Calculations on atomic Br adsorbed on clean Ir(111) (at an adsorbate coverage of 0.98 per square nanometre) with RPBE yield a shortest bond from adsorbate Br to surface Ir of 2.64 Å.